First-principles data

TASK on r2SCAN+rVV10 geometries gives a wurtzite-type Al0.67Sc0.33N(0001) capacitor with Ti-terminated TiN(111) electrodes at zero bias (8 cation planes thick, ordered alloy with zigzag chains of the rarer cation, rock-salt TiN strained to fit the film, single domain, with Al in place of the metal of the electrode's first plane at its top interface, polarized away from the top interface) (remark: the same calculation in HSE06 missed its lab check; the electrode is strained by up to 5.6%; an interface reacted) an electron SBH at the interface on the tail side of the polarization vector of 0.91 eV, an E_C − E_F at the interface that the polarisation points towards of 2.06 eV, a Φ_p (P pointing away from the interface) of 3.03 eV and a Schottky barrier for holes Φ_Bp (P toward the contact) of 1.87 eV.